DFT results

| Compound | Case | Theory | Remark | Total energy difference, heaped or upright configuration minus flat-lying configuration [eV] |
|---|---|---|---|---|
| Mg_5/CH₃–Si(111) (one CH₃ on each top-layer Si atom) | unreacted with the surface | rev-vdW-DF2 | the same calculation in r2SCAN+rVV10 missed its lab check; a larger cell may hold a lower, longer shape; the flat form may be barely stable, or a saddle | -0.33 |